Calculated properties

r²SCAN run on tetragonal HgSb2 (1 1 0) surface in I41/amd, 8.2 Å film finished: surface formation energy = 0.0 J/m2